First-principles data

formula & case & method & remark & thermodynamic threshold (T = 0 K) [eV] \\
\hline
the gas-phase dissociative electron attachment e⁻ + CuCl2 → CuCl + Cl⁻ & - & B2GP-PLYP-D3(BJ)//ωB97X-D3(BJ) & not checked against measurements; the double hybrid and the other functionals disagree & -1.67 \\
dissociative (e,2e) reaction of gas-phase TiCl$_3$(O$_2$CH) leading to neutral TiCl$_3$ and structurally rearranged O$_2$CH⁺ & - & B2GP-PLYP-D3(BJ)//ωB97X-D3(BJ) & not checked against measurements & 11.66 \\
gas-phase dissociative ionization e⁻ + LaH(NHMe)2 → LaH(NHMe) + NHMe⁺ (rearranged) + 2 e⁻ & - & ωB97M-V//ωB97X-D3(BJ) & not checked against measurements & 9.79 \\
gas-phase dissociative electron attachment e⁻ + Mo(O)Et → MoEt + O⁻ & - & r²SCAN-D4//ωB97X-D3(BJ) & not checked against measurements & 4.67 \\
dissociative (e,2e) reaction of gas-phase InCl$_2$Br leading to neutral InClBr and the Cl⁺ ion & - & PBE0-D3(BJ)//ωB97X-D3(BJ) & not checked against measurements & 16.55 \\
the gas-phase dissociative electron attachment e⁻ + PFBr2 → PFBr + Br⁻ & - & PBE0-D3(BJ)//ωB97X-D3(BJ) & not checked against measurements & -0.49 \\
the gas-phase dissociative ionization e⁻ + AcOEt → CH3CHOC(O)CH3 + H⁺ + 2 e⁻ & parent molecule: ethyl acetate & PBE0-D3(BJ)//ωB97X-D3(BJ) & - & 17.56 \\
Ba⁺ production in the gas phase through e⁻ + BaCl → Ba⁺ + Cl + 2e⁻ & - & ωB97M-V//ωB97X-D3(BJ) & not checked against measurements & 9.80 \\